Calculated properties

crystal; symmetry; method; result
K2TlUSe4; P2/m, monoclinic; r2SCAN+rVV10; "mean net atomic charge of K from Bader analysis 0.81 e; mean net atomic charge of Tl from Bader analysis 0.52 e; mean net atomic charge of U from Bader analysis 1.99 e; mean net atomic charge of Se from Bader analysis -1.03 e"
Y8InSe4; I4/m; r2SCAN+rVV10; "mean net atomic charge of Y from Bader analysis 1.12 e; mean net atomic charge of In from Bader analysis -2.19 e; mean net atomic charge of Se from Bader analysis -1.69 e"
Fe6Co2N; I4/mmm, tetragonal; r2SCAN meta-GGA; "mean net atomic charge of Fe from Bader analysis 0.31 e; mean net atomic charge of Co from Bader analysis -0.20 e; mean net atomic charge of N from Bader analysis -1.49 e"
Fe5Pt3; Cmmm; r2SCAN meta-GGA; "mean net atomic charge of Fe from Bader analysis 0.59 e; mean net atomic charge of Pt from Bader analysis -0.98 e"
Cs2TlTiCl6; P-1, triclinic; r2SCAN+U+rVV10; "mean net atomic charge of Cs from Bader analysis 0.89 e; mean net atomic charge of Tl from Bader analysis 0.75 e; mean net atomic charge of Ti from Bader analysis 1.93 e; mean net atomic charge of Cl from Bader analysis -0.74 e"
Rb3PbMg2Cl9; P-3m1; r2SCAN+rVV10; "mean net atomic charge of Rb from Bader analysis 0.89 e; mean net atomic charge of Pb from Bader analysis 1.34 e; mean net atomic charge of Mg from Bader analysis 1.74 e; mean net atomic charge of Cl from Bader analysis -0.83 e"
Ca13Rh2; P-1, triclinic; r2SCAN meta-GGA; "mean net atomic charge of Ca from Bader analysis 0.64 e; mean net atomic charge of Rh from Bader analysis -3.84 e"
neptunium trifluoride (NpF3); P63/mmc, hexagonal; r2SCAN+U; "mean net atomic charge of Np from Bader analysis 2.41 e; mean net atomic charge of F from Bader analysis -0.80 e"
La6Zn23Ge; Fm-3m, cubic; r2SCAN meta-GGA; "mean net atomic charge of La from Bader analysis 1.35 e; mean net atomic charge of Zn from Bader analysis -0.28 e; mean net atomic charge of Ge from Bader analysis -1.65 e"
TlAsI4; C2/c, monoclinic; r2SCAN+rVV10; "mean net atomic charge of Tl from Bader analysis 0.62 e; mean net atomic charge of As from Bader analysis 0.66 e; mean net atomic charge of I from Bader analysis -0.32 e"
Sr3In2Si2; Immm, orthorhombic; r2SCAN meta-GGA; "mean net atomic charge of Sr from Bader analysis 1.35 e; mean net atomic charge of In from Bader analysis -0.58 e; mean net atomic charge of Si from Bader analysis -1.45 e"
TiPt12Sn3; P4/mmm; r2SCAN meta-GGA; "mean net atomic charge of Ti from Bader analysis 1.72 e; mean net atomic charge of Pt from Bader analysis -0.45 e; mean net atomic charge of Sn from Bader analysis 1.23 e"
YCo3ZnB; P6/mmm; r2SCAN meta-GGA; "mean net atomic charge of Y from Bader analysis 1.67 e; mean net atomic charge of Co from Bader analysis -0.31 e; mean net atomic charge of Zn from Bader analysis -0.24 e; mean net atomic charge of B from Bader analysis -0.49 e"
Ag2PSe5; P1; r2SCAN+rVV10; "mean net atomic charge of Ag from Bader analysis 0.37 e; mean net atomic charge of P from Bader analysis 0.35 e; mean net atomic charge of Se from Bader analysis -0.22 e"
RbHg2Cl5; P21/m, monoclinic; r2SCAN+rVV10; "mean net atomic charge of Rb from Bader analysis 0.89 e; mean net atomic charge of Hg from Bader analysis 0.87 e; mean net atomic charge of Cl from Bader analysis -0.53 e"
VNi2Pt5; Pbam, orthorhombic; r2SCAN meta-GGA; "mean net atomic charge of V from Bader analysis 1.41 e; mean net atomic charge of Ni from Bader analysis 0.35 e; mean net atomic charge of Pt from Bader analysis -0.42 e"
Rb2Cu2CrTe4; C2/m, monoclinic; r2SCAN+rVV10; "mean net atomic charge of Rb from Bader analysis 0.76 e; mean net atomic charge of Cu from Bader analysis 0.19 e; mean net atomic charge of Cr from Bader analysis 1.06 e; mean net atomic charge of Te from Bader analysis -0.74 e"
Sc2InS4; Fd-3m; r2SCAN meta-GGA; "mean net atomic charge of Sc from Bader analysis 1.84 e; mean net atomic charge of In from Bader analysis 1.21 e; mean net atomic charge of S from Bader analysis -1.22 e"
C10H6Br4Cl2CoN2; P-4b2, tetragonal; r2SCAN+rVV10; "mean net atomic charge of Co from Bader analysis 1.27 e; mean net atomic charge of C from Bader analysis 0.20 e; mean net atomic charge of N from Bader analysis -1.31 e; mean net atomic charge of H from Bader analysis 0.14 e; mean net atomic charge of Br from Bader analysis -0.04 e; mean net atomic charge of Cl from Bader analysis -0.68 e"
Nd3Sb5O12; I-43m, cubic; r2SCAN meta-GGA; "mean net atomic charge of Nd from Bader analysis 2.26 e; mean net atomic charge of Sb from Bader analysis 1.89 e; mean net atomic charge of O from Bader analysis -1.35 e"
Rb2Pt3S4; Fmmm, orthorhombic; r2SCAN+rVV10; "mean net atomic charge of Rb from Bader analysis 0.83 e; mean net atomic charge of Pt from Bader analysis 0.14 e; mean net atomic charge of S from Bader analysis -0.52 e"
La6CoIr2Pt; R3, rhombohedral; r2SCAN meta-GGA; "mean net atomic charge of La from Bader analysis 1.18 e; mean net atomic charge of Co from Bader analysis -1.48 e; mean net atomic charge of Ir from Bader analysis -1.95 e; mean net atomic charge of Pt from Bader analysis -1.72 e"
Sc3ZrCu4; P4/mmm, tetragonal; r2SCAN meta-GGA; "mean net atomic charge of Sc from Bader analysis 1.49 e; mean net atomic charge of Zr from Bader analysis 1.25 e; mean net atomic charge of Cu from Bader analysis -1.43 e"
Ce2Hf2O5Se2; I4/mmm, tetragonal; r2SCAN meta-GGA; "mean net atomic charge of Ce from Bader analysis 1.95 e; mean net atomic charge of Hf from Bader analysis 2.67 e; mean net atomic charge of O from Bader analysis -1.36 e; mean net atomic charge of Se from Bader analysis -1.21 e"